Calculated properties

r²SCAN predicts that orthorhombic NiSb2 (No. 58) has a maximum distance from Sb to its first-shell neighbors of 2.886 Å.
GGA-PBEsol predicts that monoclinic InGaPSb (No. 8) (-1.6% [001] uniaxial strain) has a maximum distance from Sb to its first-shell neighbors of 2.863 Å and a ⟨ε_⊥⟩ of 0.551 %.
GGA-PBEsol predicts that Au2PbPSb (Amm2) (+1.2% uniaxial strain along [010]) has a maximum distance from Sb to its first-shell neighbors of 2.569 Å and a ⟨ε_⊥⟩ of -0.162 %.
GGA-PBEsol predicts that monoclinic In4Al2P5Sb (No. 6) (-4.5% [001] uniaxial strain) has a maximum distance from Sb to its first-shell neighbors of 2.726 Å and a ⟨ε_⊥⟩ of 1.117 %.
r²SCAN predicts that orthorhombic Ga4P2AsSb (No. 38) (-3% [100] uniaxial strain) has a maximum distance from Sb to its first-shell neighbors of 2.570 Å and a ⟨ε_⊥⟩ of 0.635 %.
GGA-PBEsol gives orthorhombic GaAlPSb (No. 25) a maximum distance from Sb to its first-shell neighbors of 2.616 Å.
GGA-PBE predicts that Ga2AsSb (Pmm2) (+1% biaxial strain in the (001) plane) has a maximum distance from Sb to its first-shell neighbors of 2.705 Å and a (001) out-of-plane strain of -0.901 %.
GGA-PBEsol gives orthorhombic InGaAl2Sb4 (No. 25) a maximum distance from Sb to its first-shell neighbors of 2.809 Å.
r²SCAN predicts that orthorhombic SbGaS2Te (No. 44) (under 1 GPa pressure) has a maximum distance from Sb to its first-shell neighbors of 2.835 Å and a relative change in volume ΔV/V_0 of -4.812 %.
PBE+D3(BJ) predicts that monoclinic ordered Sb2S1.5Se1.5 (No. 6) (biaxially strained by +1.2% in the (001) plane) has a maximum distance from Sb to its first-shell neighbors of 3.316 Å and a (001) out-of-plane strain of -1.044 %.
r²SCAN gives orthorhombic AuSn2Sb2 (No. 21) (-2.25% [100] uniaxial strain) a maximum distance from Sb to its first-shell neighbors of 3.101 Å.
GGA-PBEsol gives In4PSb3 (Pmm2) a maximum distance from Sb to its first-shell neighbors of 2.845 Å.
GGA-PBE gives orthorhombic Ni2InSb (No. 31) (-1% [100] uniaxial strain) a maximum distance from Sb to its first-shell neighbors of 2.625 Å and a ⟨ε_⊥⟩ of 0.501 %.
GGA-PBE gives orthorhombic InGaAsSb (No. 25) (-1.2% [100] uniaxial strain) a maximum distance from Sb to its first-shell neighbors of 2.813 Å and a ⟨ε_⊥⟩ of 0.281 %.
GGA-PBEsol gives orthorhombic Ga2Al2SbAs3 (No. 38) (-0.75% [010] uniaxial strain) a maximum distance from Sb to its first-shell neighbors of 2.586 Å and a ⟨ε_⊥⟩ of 0.187 %.
r²SCAN predicts that monoclinic Ga2AlSb3 (No. 12) (biaxially strained by -1% in the (001) plane) has a maximum distance from Sb to its first-shell neighbors of 3.252 Å and a (001) out-of-plane strain of 0.835 %.
GGA-PBEsol predicts that orthorhombic BAl3Sb4 (No. 25) has a maximum distance from Sb to its first-shell neighbors of 3.159 Å.
GGA-PBE predicts that InSb (Pmmn) has a maximum distance from Sb to its first-shell neighbors of 3.113 Å.
r²SCAN gives orthorhombic Ag3Sb (No. 25) a maximum distance from Sb to its first-shell neighbors of 3.234 Å.
GGA-PBEsol predicts that monoclinic Ag4Cu5Sn2Sb (No. 8) (biaxially strained by -1.5% in the (001) plane) has a maximum distance from Sb to its first-shell neighbors of 2.915 Å and a (001) out-of-plane strain of 2.167 %.
GGA-PBEsol gives monoclinic Zr6AlSb (No. 12) (biaxially strained by +2% in the (001) plane) a maximum distance from Sb to its first-shell neighbors of 3.217 Å and a (001) out-of-plane strain of -2.342 %.
r²SCAN gives stibiocolumbite (SbNbO4) a maximum distance from Sb to its first-shell neighbors of 2.532 Å.
GGA-PBEsol gives orthorhombic Sb2S (No. 64) a maximum distance from Sb to its first-shell neighbors of 3.245 Å.
GGA-PBE predicts that monoclinic KSbSe2 (No. 13) (biaxially strained by -4.5% in the (100) plane) has a maximum distance from Sb to its first-shell neighbors of 2.908 Å and a (100) out-of-plane strain of 3.588 %.